Calculated properties

GGA-PBE gives AlPt<sub>3</sub> in No. 221 (fixed Pt<sub>3</sub>Ni cell) an avg. NN distance r<sub>NN</sub> of 2.741 Å and a mean Al-site bond distance (CN = 12) of 2.741 Å.
GGA-PBE gives CGaMo<sub>2</sub> in No. 194 (fixed Nb<sub>2</sub>GaC cell) an avg. NN distance r<sub>NN</sub> of 2.333 Å and a mean Mo-site bond distance (CN = 3) of 2.147 Å.
SevenNet-l3i5 (machine-learned potential) gives Ba<sub>2</sub>HfSe<sub>6</sub>Sn in No. 164 a ΔE<sub>f</sub> of -1.32 eV per atom.
LDA+U gives Pb2HfTiO6 in Imm2 a lowest zone-center optical phonon frequency (negative if imaginary) of -101.3 cm-1.